First-principles data

Calculations on an O atom (bonded to 1 In and 3 Zn at 1.96 to 2.16 Å) in indium zinc oxide (amorphous, 1 In per 5 Zn) (quenched structure 5, no defects) with HSE06 on r2SCAN geometries (remark: such values missed their lab check; a learned potential made the glass) yield a ¹⁷O C_Q of 2.38 MHz. Calculations on 2H-MoS₂:Br (P63/mmc, [Br] = 7.7×10²⁰ cm⁻³, 2.08% of S sites) (no SOC, bulk layered, periodic neutral dopants at the undoped r2SCAN+rVV10 lattice constants, 3m site) with HSE06 on r2SCAN+rVV10 geometries (remark: not checked against measurements; another form is close in energy, and other methods may prefer it; its carriers are neither clearly free nor bound) yield a change in VBM energy due to doping, with the host atom cores as reference of -0.021 eV, a remaining spectral weight at the top of the valence band of 99 %, a Br character of the VBM of 0.2 %, a CBM energy of the doped crystal relative to the pristine CBM, after alignment at the host cores of -0.038 eV, a CBM spectral weight of 73 % and a Br-projected weight of the conduction-band edge of 1.1 %. With HSE06, we obtain for a defect pair of a Zn substitutional on Ga and a Zn substitutional on Ga in monoclinic gallium oxide (charge -1, spin 1/2, on the Ga site with 4 O at a mean 1.84 Å and the Ga site with 4 O at a mean 1.84 Å, about Cs symmetry, nucleus: O with 1 Ga at 1.97 Å and 2 Zn at 1.99 Å, with the most spin) a p-projected spin magnetization within the atom's PAW sphere of 0.679 electrons. With RPBE on r2SCAN geometries, we obtain for a Zn substitutional on Rh in rhodium aluminide (RhAl) [Pm3̄m] (remark: not checked against measurements) a heat of solution of zinc (references: bulk Zn and bulk Rh) of 2.66 eV. With optB88-vdW//rev-vdW-DF2, we obtain for Mo(NH₃)P(PF₃)₃* → Mo(NH₃)(PF₃)₃* + P* on the Mo/N-terminated β-Mo₂N(001) surface (remark: this method puts whole depositions too far uphill) a ΔE of reaction with adsorbates at infinite separation of -0.48 eV. Calculations on Co(tmeda)Cl₂* + SiCl₃* → Co(tmeda)Cl* + SiCl₄* on the Co/Si-terminated CoSi₂(110) surface (tmeda: tetramethylethylenediamine) with rev-vdW-DF2 (remark: this method missed its lab check; a lower minimum lies just before the saddle; only an estimate, as no saddle converged; further bonds break past the saddle; the top lies below the separated reactants or products) yield an ETS − EIS, with the reactants adsorbed separately as the initial state of 0.25 eV. Calculations on interstitial H in MgZnO2 [Pmc21] (an ordered alloy) with DD-RSH-CAM (remark: a lower state may be missing; this method missed its lab check) yield a most positive thermodynamically stable charge state of 1 e and a lowest thermodynamically stable charge state of -1 e. With LAK on r2SCAN geometries, we obtain for a Ga atom (bonded to 4 O; 3.44 Å from the defect) at interstitial H (charge -1; as a hydroxyl; nearest metals Zn at 2.6 Å, In at 2.7 Å, Ga at 3.4 Å, Ga at 3.5 Å and Zn at 3.6 Å) in low-density amorphous InGaZnO₄ (5.24 g/cm³) (remark: such values missed their lab check; a learned potential made the glass; metals trap two of the electrons, and in HSE06 such forms are almost never as stable as charge +1; includes a lasting rearrangement of the glass; the sign means little, as η is near 1) a quadrupole interaction constant C_Q of the ⁷¹Ga nucleus of 17.8 MHz. With r2SCAN molecular dynamics, we obtain for one impact of a neutral 35 eV Ar atom on clean (100) surface of silicon with buckled dimers in a p(2×2) arrangement (normal incidence, aimed 0.1 Å from the middle of the widest gap between the top atoms, path passing 2.00 Å from Si 1.4 Å below the top and 0.10 Å from Si 2.7 Å below the top, slab at 0 K) (remark: not checked against measurements; the slab is thin for this impact; one trajectory, not a mean) a kinetic energy retained by the reflected argon of 0.92 eV, a fraction of incident energy retained by the reflected Ar of 2.6 %, a kinetic energy of the Si ejected from the back of 9.72 eV, an exit angle of the Si ejected from the back (from the normal) of 6 degrees, an off-normal exit angle of the reflected Ar projectile of 4 degrees and an angular deflection of the scattered argon from its initial direction of 176 degrees. Calculations on the aqueous cleavage of the Ga-O bond of Ga(OH)2(H2O)-OIn(OH)2(H2O) (a cluster model of an oxide of In, Ga, Zn or Sn, such as IGZO or ITO) by H2O2 (keeping its O-O bond) (3 additional explicit water molecules, 1 M etchant, pathway in which the metal first binds the incoming group) with ωB97M-V/SMD//B3LYP-D4 (remark: this method missed its lab check; includes the metal's uptake of water; the metal may hold too few waters; forms with a further bridge, which can be much lower, were left out) yield a Gibbs energy change ΔG for forming the prereaction complex from the separated reactants at 25 °C of -47.4 kJ/mol, a free energy of TS1 (Ga–O formation with H transfer) relative to the isolated reactants at 25 °C of -29.9 kJ/mol, a ΔG of the intermediate vs. separated reactants (bond intact, new ligand other than H2O on the metal, 25 °C) of -42.6 kJ/mol, a free energy of the second transition state (Ga–O bond breaking) relative to the isolated reactants at 25 °C of -8.2 kJ/mol and a ΔG(separated reactants → product complex) at 25 °C of -27.0 kJ/mol. Calculations on the reaction in which HF, acting with HCl, splits the Si–O bond of Si(CH₃)₂(OH)–OSi(OH)₃ (a cluster model of a low-dielectric-constant organosilicate) in water (reactants plus 3 explicit H2O, preformed etchant complex conc. 1 M, associative mechanism, alt. to lowest path found) with r2SCAN-D4/SMD//B3LYP-D4 (remark: this method missed its lab check) yield an overall free-energy barrier ΔG‡ (25 °C, largest climb from the reactants or any earlier minimum) of 67.4 kJ/mol. Calculations on a defect pair of a substitutional Ge dopant and a substitutional Al dopant in diamond (carbon) (q = +1) with r²SCAN (remark: such values missed their lab check; one k-point can split like atoms by about 0.3 eV) yield an initial-state EB(defective) − EB(pristine) for C 1s, averaged over 3 atoms 1.8 Å from the defect center of -0.19 eV, an initial-state EB(defective) − EB(pristine) for C 1s, averaged over 3 atoms 2.5 Å from the defect center of -0.39 eV, an initial-state EB(defective) − EB(pristine) for C 1s, averaged over 3 atoms 2.7 Å from the defect center of 2.01 eV, an initial-state EB(defective) − EB(pristine) for C 1s, averaged over 2 atoms 3.0 Å from the defect center of 0.50 eV, an initial-state EB(defective) − EB(pristine) for C 1s, averaged over 3 atoms 3.1 Å from the defect center of 1.80 eV and an initial-state EB(defective) − EB(pristine) for C 1s, averaged over 2 atoms 4.0 Å from the defect center of 1.00 eV. With GGA-PBEsol, we obtain for the band of the Hf-N stretch of N bonded to two C and Hf (one mode per cell) at the reacting site after the step Hf(NEtMe)4 → Hf(NEtMe)3* + NEtMe* on clean germanium (100) surface with p(2×2) dimer buckling (simulation cell of 1.3 nm²) (remark: not checked against measurements; another conformer than in r2SCAN+rVV10; the product may have lower forms; rough, from few k-points) an absolute IR intensity A per cell (E ∥ surface, both directions summed) of 2.1 km/mol. With PBEsol on r2SCAN geometries, we obtain for one impact of a neutral 5 eV H atom on bare Ru(0001) (incident along the normal, on a line that passes 0.77 Å from Ru at the top and 1.30 Å from Ru 2.0 Å below the top, slab at 0 K, at the moment of the greatest force on the projectile) (remark: not checked against measurements; one trajectory, not a mean; leaves out the loss to the electrons, which may be larger) a PE vs. resting slab + distant projectile of 2.00 eV. With r²SCAN, we obtain for a Zn atom (bonded to 5 O; 3.86 Å from the defect) at an O vacancy holding one H (charge -1; as H on metal; the missing O was bonded to 1 In, 1 Ga and 2 Zn; nearest metals Ga at 1.7 Å, Zn at 1.9 Å, Zn at 1.9 Å, In at 2.6 Å and Ga at 3.2 Å) in In-Ga-Zn oxide (amorphous, 4:2:3 metal atomic ratio) (remark: not checked against measurements; a learned potential made the glass; metals trap two of the electrons, and in HSE06 such forms are almost never as stable as charge +1; without the cell's charged background, about 0.2 eV higher per unit of positive charge; with the core hole its sign may differ) a Zn 1s binding energy shift in the initial-state approximation, relative to the Zn mean in the pristine film of 0.26 eV and a change in the atom's initial-state Zn 1s binding energy on introducing the defect of 0.16 eV. Calculations on the removal of one surface atom as H2O(g) on siloxane-bridged α-quartz SiO₂(0001) with 7.0 HCl/nm² adsorbed on the bare surface (cell area 1.44 nm²) with r2SCAN+rVV10 (remark: not checked against measurements; a rebuilt layer, which a real surface needn't reach; an upper bound) yield a ΔE_removal at the most favorable site found, with any ligands drawn from the surface of 0.85 eV. Calculations on PbTiO₃ perovskite (P1 phase, (110) film, biaxial strain of 0%, a ≤ b in pseudocubic notation) with r2SCAN+rVV10 (remark: not checked against measurements) yield an average polar shift of Ti in the a direction of 0.002 angstrom, a polar displacement parallel to b averaged over titanium sites of 0.291 angstrom and a mean polar displacement Δ_Ti along c of 0.064 angstrom. Calculations on the aqueous ionization of [Sn(NO₃)(H₂O)₃]⁺ to [Sn(NO₃)(OH)(H₂O)] and H⁺ accompanied by H₂O loss (ligand, in any protonation state: nitrate) with LC-ωPBE-D3(BJ)/SMD//B3LYP-D4 with no outer waters and a literature proton hydration energy (remark: the same calculation in ωB97M-V/SMD missed its lab check; the method's mean absolute error on like measurements is 4.1 log units) yield an acidity constant pK_a at 25 °C of 0.3. Calculations on hexafluorobutadiene adsorbed on Si0.5Ge0.5(100)-(2×1), with one Cl on each dimer atom (coverage 0.82 per nm², intact) with RPBE-D3//r2SCAN+rVV10 (remark: not checked against measurements; one random arrangement of the alloy) yield an E_ads (negative for stable adsorption) of -0.21 eV. With rev-vdW-DF2, we obtain for the reaction Ir(cod)(Cp)* → Ir(cyclo[CCHCHCHCH])(cod)* + H* on Ir(211) precovered with 7.7 NH per nm² (1.82 nm² cell, cod: 1,5-cyclooctadiene) (remark: this method missed its lab check on clean surfaces' barriers; the clean surface was searched harder than the layer; the clean surface's value is doubtful; it binds differently on the clean surface) a difference in gas-referenced transition-state energy between the covered and clean surfaces (covered − clean) of 2.63 eV. With HSE06, we obtain for gallium vacancy near the heterointerface of pseudomorphic Al₀.₂₅Ga₀.₇₅N grown on GaN(0001) (4.2 Å into the Al0.25Ga0.75N from interface 1, the Ga face, (0001), of GaN against Al0.25Ga0.75N, at a site bonded to 4 N, Fermi level at the VBM of GaN, against α-Ga) (remark: one site in one model; a hybrid's energy for a metal is a doubtful reference; not checked against measurements) an E_f (q = 0) of 7.84 eV, an E_f (q = -1) of 9.25 eV, an E_f (q = -2) of 11.01 eV and an E_f (q = -3) of 13.19 eV. Calculations on polar orthorhombic (Pca21) Hf0.5Zr0.5O2 with Zn on 6.25% of the cation sites and W on 6.25% of the cation sites (stress-free, one quasi-random Hf14Zr14Zn2W2O64 cell) with r2SCAN+rVV10 yield a mean Zn charge state from Bader partitioning, positive for electron loss of 1.41 e, a mean Hf charge state from Bader partitioning, positive for electron loss of 2.73 e, a mean Zr charge state from Bader partitioning, positive for electron loss of 2.69 e, a mean W charge state from Bader partitioning, positive for electron loss of 3.14 e and a mean O charge state from Bader partitioning, positive for electron loss of -1.33 e. Calculations on a neutral Sn atom on Si's site in clean strained Si(001)-(2×1), ε∥ = +3.0% (surface supercell of 2.51 nm²) with r2SCAN+rVV10 (remark: this method missed its lab check) yield an E_seg, 9th → 1st (outermost) layer (negative if favorable) of -0.80 eV, a segregation energy to the 2nd atomic layer from the 9th (negative = energetically favored) of -0.26 eV, a ΔE_seg (L9 → L3, trough site between dimer rows), <0 favourable of -0.38 eV, an energy change on moving the atom from the ninth to the third layer, beneath a dimer row of -0.04 eV, an energy of the atom in the fourth layer between the dimer rows relative to the ninth layer of -0.26 eV and an energy change on moving the atom from the ninth to the fourth layer, beneath a dimer row of 0.17 eV. Calculations on a Ti atom (in C9H21O3Ti; bonded to 3 O, and to 2 O of the surface) of reacted Ti(OiPr)4 (split into C9H21O3Ti (on O and Zr) and C3H7O (on Zr)) on bare m-ZrO₂(1̄11) surface (adsorption density 0.56 nm⁻²) with r2SCAN on r2SCAN+rVV10 geometries (remark: other products may be lower; less sure, as electrons probably drifted into a level that the hole pulls down) yield a Bader atomic charge q(Ti) in the core-hole final state, hole charge counted of 2.02 e and a Bader electrons gained by the adsorbate upon core-hole creation (overestimates the charge transfer) of 0.51.